Simulation summary

OH-functionalized amorphous SiO2 at 4.1 OH/nm², etch step (*O)3SiF + ClF3(g) → (*O)2SiF2 + *OClF2 (ClF3 breaking the Si-O back bond), 1.45 nm² slab cell, reaction at the Si with starting bonds of 1.59 Å to F and 1.60, 1.61 and 1.63 Å to O, of which the 1.63 Å one is cleaved by r2SCAN+rVV10 (remark: one patch of a glass that a learned potential made; one site of one small amorphous model; the reference surface relaxed to a lower form; the surface is metastable, as it has a lower form) => highest occupied level of the slab relative to the vacuum level before reaction -8.43 eV, slab conduction band minimum (CBM) including surface states, relative to vacuum, before reaction -2.01 eV, change in outward dipole moment per cell from the initial surface to the adsorbed products 0.13 e Å